First-principles data

* CCl$_2$N$_2$Pb$_2$ (C2/m, monoclinic): HSE06 (remark: doubtful: it includes the strain energy of another functional's geometry) formation energy per atom -0.49 eV per atom
* Li2SnF6 (R3): RPA@r2SCAN (remark: doubtful: it includes the strain energy of another functional's geometry) formation energy per atom -2.88 eV per atom
* AgBa$_2$CuSb$_2$ (P$\bar{6}$m2, hexagonal): r2SCAN formation energy per atom -0.87 eV per atom
* Ag$_4$Ga$_3$MgSr$_2$ (P$\bar{4}$m2, tetragonal): PET-OMAD-S (machine-learned potential) formation energy per atom -0.31 eV per atom